Formula; Symmetry; System; Theory; Remark; Result
trigonal Ba1 Cd2 P2; P-3m1; +0.5% biaxial strain in the (11-20) plane; r2SCAN; -; harmonic average of the effective mass of holes over crystal directions 0.191 m0
Cu3Bi3Sn2; P4mm; -; PET-OMAD-S (machine-learned potential); without LO-TO splitting; highest optical phonon frequency at Γ 132 cm^-1
monoclinic Hf1 O8 Si1 Ti2; Pm; +3% uniaxial strain along [010], other dimensions held; LDA; -; "elastic strain energy 13.31 meV/atom; longitudinal stress in uniaxial tension (+) or compression (−) 13.78 GPa"
cubic Br3 Cl1 Cs4; Im-3m; -; GW (G0W0 from PBE); -; calculated lowest direct bandgap 7.071 eV